Simulation summary

r2SCAN predicts that the (100) face of Cu₂MnSiS₄ [I4̄2m, tetragonal] (film thickness 10.6 Å) has a magnetic moment of 0.62 μB per atom.
TASK gives the (100) surface of GdCuOSe [P4/nmm] (7.8 Å film) a magnetic moment of 1.75 μB per atom.